Computed values

Compound	Case	Theory	Remark	Bader atomic charge Q of the attacked sulfur centre [e]	net Bader charge on the departing S [e]	QTAIM charge of the molecule's N atom [e]	Bader charge on the transferred H atom [e]
amorphous GeS2	reaction S-S + NH3 → S-NH2 + H-S of one molecule with one S-S bond, at one 2.02 Å bond picked as typical, with the attacked S bonded to 1 S and 1 Ge, and the leaving S to 1 S and 1 Ge at an angle of 105° to the bond, in the product	r2SCAN+rVV10	a learned potential made the glass	0.21	-0.30	-1.28	-0.01